We ran r2SCAN on CdHgZn2Te4 (Cm) and found that its formation enthalpy is -0.5 eV per atom.
When Si_Mo in MoAs2 (C2/m, #12) (1 of 12 replaced) is calculated with PBEsol, the electronic DOS in a window of about ±0.4 eV centered on the Fermi energy is 0.429 states/eV per atom.
We ran MACE-MPA-0 (machine-learned potential) on neutral Y_Mg (site 2 of 3) in CaMg5Y4 (P4/mmm, #123) (40 atoms per supercell, pure elements as reference) and found that its formation energy E_f is 0.7 eV.
When a thin (100)-oriented layer of InAlO3 (thickness t ≈ 10 Å (ordered-cell indices), S substitution at the outermost O sites) is calculated with HSE06, the ionization energy is 7.3 eV.